| Formula | Case | Method | Remark | NQCC C_Q for Ga-71 [MHz] |
|---|---|---|---|---|
| a-InGaZnO$_4$ at a low density of 5.53 g/cm³ | Ga atom (bonded to 4 O at 1.83 to 1.90 Å) (the 2nd highest in coupling of 4 such), defect-free, quenched sample 2 | HSE06 on r2SCAN geometries | such values missed their lab check; a learned potential made the glass | 20.6 |